Simulation summary

Task: estimate the rVV10 result for a neutral Zr vacancy (next to 3 Se and 3 Te) in HfZr2Se3Te3 (P3m1) (36-atom cell, from the pure elements).
Answer: ΔEf 4.5 eV